hydroxylated (111) surface of MgO bearing 13.1 bridging OH groups per nm², following uptake of 4.4 HCl molecules per nm², 0.92 nm² cell
functional: r²SCAN+rVV10
remark: a rebuilt layer, which a real surface needn't reach; from a provisional projection
mean Cl-Mg ICOHP (added Cl bonded to 3 Mg): -1.11 eV
mean Cl-Mg bond order ICOBI (added Cl bonded to 3 Mg): 0.13